DFT results

Formula, System, Theory, Remark, Result
the reaction CH3C(CH2)CH2* + O* → tmm* + OH* on Mo(111), tmm: trimethylenemethane, harmonic transition-state theory on RPBE//rev-vdW-DF2, -, "log10 of the forward rate coefficient in s⁻¹ per surface site at 200 °C, for unit coverages of the reactants 6.5; log10 of the forward rate coefficient in s⁻¹ per surface site at 300 °C, for unit coverages of the reactants 7.5; log10 of the forward rate coefficient in s⁻¹ per surface site at 400 °C, for unit coverages of the reactants 8.3; log10 of the reverse rate constant in s⁻¹ at 300 °C, per site at unit coverages 7.4"
the reaction CH3N(C)CH2CH(CH3)O* → CH3N(C)CH2CH(CH2)O* + H* on Ni(111), -, harmonic transition-state theory on r2SCAN+rVV10//rev-vdW-DF2, the same calculation in rev-vdW-DF2 missed its lab check on barriers, "log10 k_fwd (s⁻¹) at 200 °C 1.1; log10 k_fwd (s⁻¹) at 300 °C 3.1; log10 k_fwd (s⁻¹) at 400 °C 4.6; log10 of the reverse rate constant in s⁻¹ at 300 °C, per site at unit coverages 7.6"